First-principles data

Within r²SCAN, intermetallic YNi₄Au₈ (I4/mmm) (remark: metallic, and in good metals electrons carry most of the heat) is found to have a bulk over shear modulus of 3.36, a longitudinal sound speed of 3.64 km/s, a transverse sound speed of 1.68 km/s, a mean sound speed of 1.89 km/s, a Debye temperature of 222 K and a minimum lattice thermal conductivity of 0.61 W/(m K).